Simulation summary

* amorphous-phase InGaZnO4, In atom (bonded to 6 O; to 5 O without the defect; 3.64 Å from the defect) at interstitial H (charge +1; as a hydroxyl; nearest metals Zn at 2.3 Å, Zn at 2.3 Å, Zn at 2.5 Å, In at 2.6 Å and Ga at 2.9 Å): LAK on r2SCAN geometries (remark: such values missed their lab check, which had only other elements; a learned potential made the glass) ¹¹⁵In NQCC (C_Q) 413 MHz